Computed values

C2/m β-Ga2O3 as a free-standing (-201) film of 10 cation layers, indexed with a = 12.2 Å, b = 3.0 Å, c = 5.8 Å, no adsorbates / one-shot HSE06 on r2SCAN+rVV10 orbitals and geometries (remark: this method missed its lab check; the k-mesh can miss a band edge) / ionisation energy (from the bulk band edge, mean of both faces): 9.21 eV